Simulation summary

a Ga dangling bond (backed by three N) near the interface of Al2O3 on Al0.25Ga0.75N(0001), 0.9 Å into the Al0.25Ga0.75N from interface 1, the Ga face, (0001), of Al0.25Ga0.75N against Al2O3, total charge 0, reaction: Ga-H + HF → Ga-F + H2 | HSE06 (remark: one path at one site in one model; an end point may not be fully relaxed; the products have a lower arrangement; not checked against measurements) | energy of the final state relative to the neutral passivated site alone and HF in the gas: 0.14 eV
As dangling bond (backed by one Al, one Ga and one In) near the interface of Al2O3 on As-terminated In0.5Ga0.5As(001), 1.0 Å into the In0.5Ga0.5As from interface 2, the lower As-terminated (001) face of In0.5Ga0.5As against Al2O3, total charge 0, reaction: As-H + HF → As-F + H2 | RPBE (remark: one path at one site in one model; an end point may not be fully relaxed; not checked against measurements) | energy of the final state relative to the neutral passivated site alone and HF in the gas: 1.23 eV | reaction energy from separated reactants to separated products: 0.39 eV
SiO2 on Si(001), Si dangling bond (backed by three Si, a model of the Pb1 centre) near the interface, 0.6 Å into the Si from interface 2, total charge 0, reaction: Si-H + HF → Si-F + H2 | r2SCAN (remark: one path at one site in one model; the products have a lower arrangement; not checked against measurements) | energy of the final state relative to the neutral passivated site alone and HF in the gas: -0.57 eV